Computed values

- HgInNaSr (P4/nmm, #129), m/n superlattice, m = 1, n = 1: r2SCAN+SOC (remark: doubtful: it includes the strain energy of another functional's geometry) enthalpy of formation -0.40 eV per atom